First-principles data

GaS (P-6m2) by r²SCAN+D3(BJ) => lattice constant a 3.576 Å, lattice constant c 15.49 Å, density 3.943 g/cm³, mean distance to the nearest neighbour 2.325 Å, shortest distance from Ga to another atom 2.325 Å; vs experiment: GaS (P63/mmc): density = 3.86 g/cm³ (298 K)
CsYHgSe3 (Cmcm), -1% biaxial strain parallel to (001) by DFT (LDA) => electron effective mass 0.20 electron masses